crystal; symmetry; case; functional; remark; result
alpha-alumina; -; zirconium–silicon complex (Zr(Al)–Si(Al)), lowest-energy configuration for each charge state; DD-r2SCAN; "the pair may not be bound; its two charges lie on unlike sites or axes; not checked against measurements"; "(2+/0) CTL above the VBM 6.67 eV; pressure derivative of the (+2/0) level position above the valence-band maximum 27 meV/GPa; rate of change with pressure of E_C − E_T for the (+2/0) level 24 meV/GPa"
InAl3As4; P-43m; H on As's site, an ordered alloy; DD-RSH-CAM; a charge may not be stable; "(0/−) CTL above the VBM 1.60 eV; (0/−) CTL below the CBM 0.66 eV; (−/2−) CTL above the VBM 1.83 eV; (−/2−) CTL below the CBM 0.42 eV"
ordered Ga0.25Al0.75P; No. 215; chromium at an interstitial site, alloy with ordered site occupancies; HSE06; "a lower state may be missing; a less sure level; less sure for a partly filled d or f shell; a charge may not be stable; this method missed its lab check"; "(2+/+) CTL above the VBM 0.15 eV; (2+/+) CTL below the CBM 2.15 eV"
substitutional CO on the S site in freestanding single-layer 1T-HfS2; -; -; dielectric-dependent range-separated hybrid r2SCAN; "the same atoms are lower as another defect; a charge is only barely stable; such values missed their lab check"; "(0/−) CTL above the VBM 2.00 eV; (0/−) CTL below the CBM 1.06 eV; ε(0/-1) vs. vacuum -5.50 eV"
monoclinic HfO2; P21/c; N on O's site next to Sc on Hf's site, in its lowest form at each charge; HSE06; "the spin is unsure; not checked against measurements"; "(2+/+) CTL above the VBM 1.66 eV; pressure derivative of the (+2/+1) level position above the valence-band maximum -1 meV/GPa; rate of change with pressure of E_C − E_T for the (+2/+1) level 2 meV/GPa"
FeSi-type ruthenium monosilicide; No. 198; gold at an interstitial site; DD-RSH-CAM; "an unsure finite-size correction; a lower state may be missing; spin-orbit coupling matters here, and is left out; less sure for a partly filled d or f shell; a charge may not be stable; this method missed its lab check"; "(+/0) CTL above the VBM 0.09 eV; (+/0) CTL below the CBM 0.38 eV; (0/−) CTL above the VBM 0.25 eV; (0/−) CTL below the CBM 0.22 eV"
InGaZnO4; P2/m; F on O's site next to interstitial F, with its cations ordered, on the O site with 2 Ga + 2 Zn neighbours at a mean 1.99 Å, net spin 2 μB at charge +2 and 1 μB at charge +1, in a metastable form at charge +1; HISS; this method missed its lab check; "(2+/+) CTL above the VBM 0.64 eV; (2+/+) CTL below the CBM 3.41 eV"
4H-silicon carbide; -; nitrogen–carbon complex (N(C)–C(Si)), lowest-energy configuration for each charge state; HSE06; not checked against measurements; "(+/0) CTL above the VBM 1.75 eV; pressure derivative of the (+1/0) level position above the valence-band maximum 7 meV/GPa; rate of change with pressure of E_C − E_T for the (+1/0) level -5 meV/GPa"
rhombohedral Bi2Se3; R-3m; Pb on Bi's site; r2SCAN+rVV10 with HSE06 band edges + a hydrogenic model with r2SCAN's band mass; "spin-orbit coupling matters here, and is left out; this method missed its lab check"; "(0/−) CTL above the VBM 0.00 eV; (0/−) CTL below the CBM 0.81 eV"
silicon atom replacing selenium in a free-standing 1T-HfSe2 monolayer; -; -; dielectric-dependent range-separated hybrid r2SCAN; "depends on the cell's size; such values missed their lab check"; "(0/−) CTL above the VBM 1.23 eV; (0/−) CTL below the CBM 0.82 eV; ε(0/-1) vs. vacuum -5.26 eV"
Al7BN8; No. 8; scandium-for-aluminum substitution, alloy with ordered site occupancy, 4b crystallographic site with 4 adjacent nitrogen atoms, 1.90 Å away on average; HSE06; "less sure for a partly filled d or f shell; the host's gap may be too narrow"; "(2+/0) CTL above the VBM 0.69 eV; (2+/0) CTL below the CBM 4.36 eV; (0/−) CTL above the VBM 4.43 eV; (0/−) CTL below the CBM 0.61 eV"
wurtzite gallium nitride; No. 186; vacancy–magnesium complex (V(Ga)–Mg(Ga)), overall spin moment 3 μB when the defect charge is -1, 2 μB when it is -2; HISS; "the spin is unsure; the pair isn't bound at some charges; this method missed its lab check"; "(−/2−) CTL above the VBM 2.10 eV; (−/2−) CTL below the CBM 1.96 eV"
c-silicon; -; nickel–selenium complex (Ni(i)–Se(Si)), overall spin moment 0 μB when the defect charge is +2, 1 μB when it is +1; HSE06; -; "(2+/+) CTL above the VBM 0.48 eV; (2+/+) CTL below the CBM 0.67 eV"
beta-silicon nitride; -; silicon–magnesium complex (Si(N)–Mg(Si)), on N bonded to 3 Si at 1.74 Å on average, magnetization 1 μB per cell at charge -2 and 0 μB per cell at charge -3; DD-r2SCAN; the pair isn't bound at some charges; "(2−/3−) CTL above the VBM 4.94 eV; (2−/3−) CTL below the CBM 2.01 eV"
anatase titanium dioxide; -; erbium-for-titanium substitution; r2SCAN with HSE06 band edges; "a charge may not be stable; the host's gap is unsure; the carriers probably lie mostly on the host's atoms; this method missed its lab check; 4f levels left out"; "(+/−) CTL above the VBM 0.82 eV; (+/−) CTL below the CBM 2.81 eV"
ordered Ga0.75Al0.25P; No. 215; arsenic-for-aluminum substitution, alloy with ordered site occupancies; DD-RSH-CAM; a charge may not be stable; "(0/−) CTL above the VBM 2.29 eV; (0/−) CTL below the CBM 0.09 eV"
luzonite Ga3AlAs4; P-43m; Ni on Al's site, an ordered alloy; r2SCAN with HSE06 band edges; "less sure for a partly filled d or f shell; this method missed its lab check"; "(0/−) CTL above the VBM 0.59 eV; (0/−) CTL below the CBM 1.08 eV"
BN; F-43m; Si on B's site next to a vacancy of B, in its lowest form at each charge; DD-r2SCAN; not checked against measurements; "(−/2−) CTL above the VBM 3.40 eV; pressure derivative of the (-1/-2) level position above the valence-band maximum 6 meV/GPa; rate of change with pressure of E_C − E_T for the (-1/-2) level -2 meV/GPa"
α-quartz SiO2; P3221; Al on Si's site next to C on Si's site, in its lowest form at each charge; HSE06; not checked against measurements; "(0/−) CTL above the VBM 2.18 eV; pressure derivative of the (0/-1) level position above the valence-band maximum -124 meV/GPa; rate of change with pressure of E_C − E_T for the (0/-1) level 229 meV/GPa"
zinc-blende ZnSe; No. 216; platinum-for-zinc substitution; HSE06; "spin-orbit coupling matters here, and is left out; less sure for a partly filled d or f shell; the host's gap may be too narrow"; "(+/0) CTL above the VBM 0.53 eV; (+/0) CTL below the CBM 1.89 eV; (0/−) CTL above the VBM 1.63 eV; (0/−) CTL below the CBM 0.80 eV"
wurtzite ZnO; P63mc; Ag on Zn's site next to a vacancy of Zn, net spin 0 μB at charge -1 and 1 μB at charge -2; DD-r2SCAN; -; "(−/2−) CTL above the VBM 1.45 eV; (−/2−) CTL below the CBM 1.89 eV"
ordered Mg0.25Zn0.75Se; No. 215; phosphorus at an interstitial site, alloy with ordered site occupancies; HSE06; "a lower state may be missing; the guest may have taken a host atom's site; the host's gap may be too narrow; this method missed its lab check"; "(3+/+) CTL above the VBM 0.31 eV; (3+/+) CTL below the CBM 2.33 eV"
stibnite (antimony trisulfide); -; gold at an interstitial site; DD-RSH-CAM; "a lower state may be missing; spin-orbit coupling matters here, and is left out; less sure for a partly filled d or f shell; a charge may not be stable; this method missed its lab check"; "(3+/+) CTL above the VBM 0.14 eV; (3+/+) CTL below the CBM 1.67 eV"
tausonite (strontium titanate); -; calcium-for-titanium substitution; r2SCAN with HSE06 band edges; "the host's gap is unsure; the carriers probably lie mostly on the host's atoms"; "(0/2−) CTL above the VBM 0.67 eV; (0/2−) CTL below the CBM 2.66 eV"